Se2S in P1, -1.2% biaxial strain in the (001) plane | HSE06+D3 | conduction-band effective mass: 0.47 m₀